First-principles data

With r²SCAN+rVV10, we obtain for the reaction CoCp(CO)2 → Co(C5H5)(CO)* + CO (CoCp(CO)2 = dicarbonyl(cyclopentadienyl)cobalt) on amorphous SiO2 film surface with an areal OH density of 4.1/nm² (A = 1.45 nm² per cell) (remark: one patch of a glass that a learned potential made; the slab has a lower form) a length of the new Co-O bond in the product of 1.99 Å.